Simulation summary

formula & system & theory & remark & reaction enthalpy at 298 K [kJ/mol] \\
\hline
gas-phase abstraction Ir(acac)(CO)2 + H → Ir(CH3C(O)CHC(CH2)O)(CO)2 + H2 & acac: acetylacetonate & PBE0-D3(BJ)//ωB97X-D3(BJ) & the same calculation in ωB97M-V missed its lab check on transition metals' reaction enthalpies & -36.5 \\